Simulation summary

Task: estimate the rVV10 result for Zr3S2Se4 [P3m1] (remark: without LO-TO splitting).
Answer: top optical phonon 304 cm⁻¹

Task: estimate the PET-MAD-S 1.6+D3(BJ) (machine-learned potential) result for SnHfS4 [I-4] (remark: without LO-TO splitting).
Answer: top optical phonon 381 cm⁻¹

Q: What does MACE-MPA-0 (machine-learned potential) give for ScHf2N2 [Immm] (remark: without LO-TO splitting)?
A: The top optical phonon is 447 cm⁻¹.

Q: What does HSE06 give for NiYB2 [Amm2] (+2.25% strain along the [100] axis, no transverse cell relaxation) (remark: without LO-TO splitting)?
A: The top optical phonon is 1023 cm⁻¹.

Q: What does MACE-MPA-0 (machine-learned potential) give for AlNiAgHf [P63mc] (remark: without LO-TO splitting)?
A: The top optical phonon is 306 cm⁻¹.

Task: estimate the GAM result for Ca3MgO4 [P-43m] (constrained to the MgCd3O4 lattice) (remark: without LO-TO splitting).
Answer: top optical phonon 475 cm⁻¹

Q: What does r2SCAN give for CdK2GeSe4 [I-4] (remark: without LO-TO splitting)?
A: The top optical phonon is 273 cm⁻¹.

Q: What does PET-MAD-S 1.6 (machine-learned potential) give for Zn5BeS6 [P3m1] (remark: without LO-TO splitting)?
A: The top optical phonon is 612 cm⁻¹.